{"formula": "α-quartz SiO2(10-10) with 7.6 vicinal silanols per nm²", "case": "etch step (*O)2SiF2 + HF(g) + NH3(g) → (*O)SiF3 + *OH + NH3(g) (HF breaking the Si-O back bond, with NH3 as the proton's relay; once the site has reacted with 1 HF), 1.31 nm² cell", "xc": "r2SCAN+rVV10", "remark": "a proton is already shared or passed in the adsorbed state", "ZPE correction to E_a (adsorbed state → TS) [eV]": -0.07, "zero-point energy correction to the co-adsorption energy of the two reactant molecules [eV]": 0.24}
{"formula": "monoclinic HfO2", "case": "defect pair of substitutional sulfur on the oxygen site and substitutional tantalum on the hafnium site (S_O–Ta_Hf), charge -1, spin 1, on the O site with 3 Hf at a mean 2.08 Å, about C1 symmetry, nucleus: O with 3 Hf at 2.12 to 2.24 Å and 1 Ta at 2.24 Å, 2.24 Å from the atom with the most spin", "xc": "DD-PBE0 on HSE06 geometries", "isotropic part of the ¹⁷O hyperfine tensor [MHz]": 1.19, "axial component of the ¹⁷O hyperfine tensor, (A∥ − A_iso)/2 [MHz]": -1.94, "oxygen-17 quadrupole coupling constant (QCC) [MHz]": -1.65, "∫(ρ↑ − ρ↓) dV over the atom's Voronoi cell [electrons]": 0.069}